First-principles data

Task: estimate the PBEsol on r2SCAN+rVV10 geometries result for a vacuum-separated ZrO<sub>2</sub> (001) slab containing 6 cation layers and constructed from the monoclinic structure (space group P21/c) (2×1, bare, 1 Ti for Zr per cell (54 Å²), dopants in the cation layer just beneath the outermost one) (remark: not checked against measurements).
Answer: solution energy (taking up rutile TiO2 and giving off monoclinic ZrO2) 0.078 eV per Ti and change on doping in the vacuum-level step (face near the dopants minus far face) 0.02 eV